Calculated properties

The (111) surface of TaN (space group Fm-3m) (17.8 Å slab, relaxed in the 1×1 cell, cut between atomic planes 1.27 Å apart, with Ta outermost on one side and N on the other, on the side cut with N outermost, for the N atom 2.33 Å below the outermost atom) was studied in DFT (r2SCAN) (remark: in r2SCAN the structure is unstable, or nearly so, even before it's strained; may depend on the slab's thickness; the slab may have begun to change phase, so it may depend on the thickness; the clean faces are a reconstruction, which may need heat to form; the slab has begun to turn into another phase), where its outward displacement from the ideal bulk position equals 0.25 Å, its lateral atomic relaxation from the bulk-truncated position equals 1.78 Å, its QTAIM atomic charge equals -1.68 e and its minimum N-Ta distance equals 2.241 Å.